DFT results

Calculations on TiWRh6 [No. 187] with r²SCAN yield an interband ε2 at 3 eV of 36 and an interband ε2 at 5 eV of 9.1.